First-principles data

[GGA-PBEsol] SnSi3 in Imm2, (010) surface, 6.6 Å film, hydrogen-capped: calculated minimum direct band gap = 0.618 eV